According to r2SCAN meta-GGA, ScFe2BP (I4mm) has a product of resistivity and electron mean free path along the least favourable axis of 16.9 ×10⁻¹⁶ Ω m² and a degree of spin polarization of the current of 52 %.
At the r2SCAN+rVV10 level, BaAu2InS4 (I222) shows a product of resistivity and electron mean free path along the least favourable axis of 50.0 ×10⁻¹⁶ Ω m².
According to r2SCAN meta-GGA, Ta4GeC2As (P-6m2) has a product of resistivity and electron mean free path along the least favourable axis of 20.7 ×10⁻¹⁶ Ω m².
At the r2SCAN meta-GGA level, Ti2RuPt (Cmcm) shows a product of resistivity and electron mean free path along the least favourable axis of 18.1 ×10⁻¹⁶ Ω m².
According to r2SCAN meta-GGA, Mg3Pt12Si (P4/mmm) has a product of resistivity and electron mean free path along the least favourable axis of 15.3 ×10⁻¹⁶ Ω m².
According to r2SCAN meta-GGA, Sc4Cu2GaAl (R-3m) has a product of resistivity and electron mean free path along the least favourable axis of 18.8 ×10⁻¹⁶ Ω m².
At the r2SCAN meta-GGA level, HfMo (Imma) shows a product of resistivity and electron mean free path along the least favourable axis of 14.9 ×10⁻¹⁶ Ω m².
According to r2SCAN meta-GGA, Pr2Ni7P4 (Pmn21) has a product of resistivity and electron mean free path along the least favourable axis of 52.9 ×10⁻¹⁶ Ω m².